{"compound": "Bi2In2Ga3SnO11", "space_group": "P3m1", "method": "r2SCAN", "633 nm reflectivity contrast between light polarizations [points]": 8, "⟨ε2^inter⟩ (λ = 800–2500 nm)": 1.7, "spectrally averaged (700–1350 nm) volume-normalised absorption of a small nanosphere in water [μm² per μm³]": 22.4, "spectrally averaged (400–700 nm) volume-normalised absorption of a small nanosphere in water [μm² per μm³]": 14.4}
{"compound": "DyMnB4", "space_group": "Pbam", "method": "r2SCAN", "remark": "4f moments left out", "largest atomic magnetic moment [μB]": 2.20, "saturation magnetization [T]": 0.00, "magnitude of the spin polarisation of the Fermi-level density of states [%]": 0.00, "energy change from FM to the most stable non-FM ordering [meV per magnetic atom]": -17}